Calculated properties

[GGA-PBEsol] Cs2AgBiCl6 (cesium silver bismuth chloride) (space group #225), on the lattice of Cs2AgInCl6: lowest optical-branch frequency at the BZ center (negative for an imaginary mode) = -33.67 1/cm
[GGA-PBEsol] Zr6CN5 (space group #10), +2.4% uniaxial strain along [100]: near-Fermi-level density of states (DOS, window half-width ≈ 0.4 eV) = 0.301 states/eV per atom, E_strain = 7.844 meV/atom, applied uniaxial stress (σ > 0 for tension) = 8.998 GPa
[mBJ] Ti3SiO8 (space group C2/m), on the lattice of Sn3SiO8 (remark: doubtful): me* = 1.30 m₀
[GGA-PBE] TiSi4C5 (space group #160), +2.4% biaxial strain in the (11-20) plane, other dimensions held: avg. NN distance rNN = 1.937 Å, distance from titanium to the closest atom in its first coordination shell = 2.015 Å, d_max from Ti to its first coordination shell = 2.133 Å